DFT results

We ran PBEsol on rescaled r2SCAN geometries on a suspended (110)-oriented film, 3.05 nm in thickness, of NiSi2 in Fm-3m (16-atomic-layer film with current flowing along [1-10] at 300 K) (remark: not checked against measurements) and found that its ballistic conductance normalised to width is 17.1 G₀/nm, its specific ballistic conductance Gb/A is 0.433 ×10¹⁵ S/m², its bulk-normalized ballistic conductance per area is 0.742 and its relative conductivity σ/σ_bulk (constant-τ approximation, same τ for both) is 0.656.

We ran RPBE//rev-vdW-DF2 on adsorbed CHCC on Ru(0001) (remark: the same calculation in rev-vdW-DF2 missed its lab check) and found that its energy of formation from CH4(g) and H2(g) is 4.64 eV.

We ran r2SCAN-D4//ωB97X-D3(BJ) on the gas-phase conversion of SiBr4 to SiBr3Cl via protonolysis by HCl with release of HBr and found that its enthalpy of reaction at 298 K is -6.7 kJ mol⁻¹.

We ran ωB97M-V/SMD//B3LYP-D4 on the first intermediate in the cleavage of the Si–Ge bond of the SiGe cluster model Si(GeH3)F2-GeH3 by OH⁻ in water (3 further explicit waters, etchant at 1 mol/L, associative path; at this point: adduct) and found that its Wiberg bond order (WBO) of the silicon–germanium bond to the leaving group is 0.89, its central Si atomic charge (IAO) is 1.26 e, its intrinsic atomic orbital (IAO) charge of the departing germanium is 0.12 e and its Wiberg bond order (WBO) of the new silicon–oxygen bond is 0.68.

When Cs in Fm-3m (crystal structure from r2SCAN) is calculated with r2SCAN + SOC, the mean Fermi velocity vF is 6.35 ×10⁵ m/s.

When an In atom (with a share of the trapped electrons; neighbours O at 2.14, 2.14 and 2.18 Å; nearest metal In at 2.96 Å; 1.87 Å from the defect) at an O vacancy (charge 0; the missing O was bonded to 3 In; nearest metals In at 1.9 Å, In at 2.0 Å, In at 3.0 Å, Zn at 3.3 Å and In at 3.6 Å) in InGaZnO4 in a low-density amorphous state at 4.75 g/cm³ is calculated with r2SCAN ΔSCF (remark: not checked against measurements; a learned potential made the glass), the In 3d BE shift vs. mean In BE of the defect-free film is -0.60 eV.

We ran r2SCAN+rVV10//rev-vdW-DF2 on adsorbed NHN on Mo(110) (remark: the same calculation in rev-vdW-DF2 missed its lab check) and found that its energy of formation from NH3(g) and H2(g) is -0.16 eV.

When gaseous Ru(Me-amd)2 (name: bis(N,N'-dimethylacetamidinato)ruthenium) is calculated with r2SCAN-D4//ωB97X-D3(BJ) (remark: the singlet is spin-contaminated, so the true gap is probably about twice this), the relative electronic energy of the singlet (triplet = 0) is 0.27 eV.